Computed values

[RPBE at r2SCAN's lattice] zinc-blende GaAs (space group F-43m), C on As's site next to Se on As's site, charge 0, Cs symmetry: C–Ga separation averaged over 4 neighbours of the defect's carbon atom (64-site supercell, single-k-point sampling) = 2.047 Å